DFT results

Crystal; System; Functional; Remark; Result
a bilayer of GaSe-type GaInS2 (S-Ga-In-S from the bottom) on GaSe-type GaInS2 (S-In-Ga-S from the bottom) in AbbA CbbC stacking; sites lettered from the bottom, anions in capitals; LDA; not checked against measurements; "valence-band maximum (VBM) vs. vacuum above the slab -6.378 eV; conduction-band minimum (CBM) measured from the upper-surface vacuum level -4.828 eV"
bilayer of PtSSe (S-Pt-Se from the bottom) on PtSSe (Se-Pt-S from the bottom) in AcB CbA stacking; anion positions in capital letters, lowest atomic plane first; rev-vdW-DF2; not checked against measurements; "valence-band maximum (VBM) vs. vacuum above the slab -5.287 eV; conduction-band minimum (CBM) measured from the upper-surface vacuum level -4.515 eV"
bilayer of GaSe-type GaInS2 (S-Ga-In-S from the bottom) on SnS2 in AbC BaaB stacking; stacking listed bottom to top, anions in uppercase, layers strained to a common in-plane lattice constant; HSE06 on r2SCAN+rVV10 geometries; not checked against measurements; "valence-band maximum (VBM) energy referenced to the upper vacuum level, at a fraction 0.28 of the path from Γ to K -7.124 eV; projected weight of the highest-energy valence band state on layer 1 from the bottom 7 %; projected weight of the highest-energy valence band state on layer 2 from the bottom 93 %; CBM at M vs. vacuum (top surface) -5.471 eV; contribution of layer 1 from the bottom to the conduction band minimum 99 %; contribution of layer 2 from the bottom to the conduction band minimum 1 %"
bilayer of GaSe-type GaInSe2 (Se-Ga-In-Se from the bottom) in AbbA CaaC stacking; anion positions in capital letters, lowest atomic plane first; r2SCAN+rVV10; not checked against measurements; "valence-band maximum (VBM) energy referenced to the upper vacuum level, at a fraction 0.18 of the path from Γ to K -6.086 eV; projected weight of the highest-energy valence band state on layer 1 from the bottom 34 %; projected weight of the highest-energy valence band state on layer 2 from the bottom 66 %; Γ-valley conduction band edge Ec relative to the vacuum level on the upper side -4.611 eV; contribution of layer 1 from the bottom to the conduction band minimum 70 %; contribution of layer 2 from the bottom to the conduction band minimum 30 %"